Simulation summary

At the PBEsol ΔSCF on r2SCAN+rVV10 geometries level, a C atom (in C7H9O2Si; bonded to 2 C and Si) of the adsorbed product of the step O-SiPh(OMe)2* + H2O → O-SiPh(OH)(OMe)* + MeOH (earlier: SiPh(OMe)3 binds at O-H and loses OMe as MeOH) on a-SiO2 functionalized with OH at 4.1 groups/nm² (coverage 0.69 per nm²) (remark: not checked against measurements; one small patch, and a learned potential made the glass; the surface is metastable, as it has a lower form; the product may have lower forms) shows a core-level C 1s binding-energy shift (relative to C bonded to 2 C and Si in gaseous SiPh(OMe)3) of -0.07 eV.